[LDA] Y3Sc2Ga3N8 [No. 8], lattice fixed to that of Y3Sc2In3N8: directional harmonic mean hole mass ⟨1/mh*⟩⁻¹ = 0.483 m₀
[PBE] CsCl-type CsAu, uniaxially strained by +2.4% along [001]: directional harmonic mean hole mass ⟨1/mh*⟩⁻¹ = 0.238 m₀, total energy per atom referenced to zero strain = 1.194 meV atom⁻¹, longitudinal stress in uniaxial tension (+) or compression (−) = 0.385 GPa
[r2SCAN+D3(BJ)] ordered Ge0.25Si0.75O2 [No. 12]: directional harmonic mean hole mass ⟨1/mh*⟩⁻¹ = 1.258 m₀
[GLLB-SC] PbSnS2, 2D slab, +0.75% equibiaxial in-plane strain: directional harmonic mean hole mass ⟨1/mh*⟩⁻¹ = 0.502 m₀